Computed values

an As dangling bond (backed by one Al, one Ga and one In) near the interface of Al2O3 on As-terminated In0.5Ga0.5As(001) (0.8 Å into the In0.5Ga0.5As from interface 2, the lower As-terminated (001) face of In0.5Ga0.5As against Al2O3) was studied in HISS (remark: one site in one model; a metastable level in HSE06; the defect moves or rebonds away from this site; the carrier is trapped on other atoms nearby; the same calculation in HSE06 failed its lab check on Si and SiC), where its transition level above valence band of In0.5Ga0.5As (+1/0) equals 0.71 eV.